First-principles data

1. MnPdTe₂ (space group P3̄m1, #164), (112̄0) surface plane, thickness t = 4.1 Å: PW91 (remark: doubtful: it includes the strain energy of another functional's geometry) surface energy σ 0.3 J/m²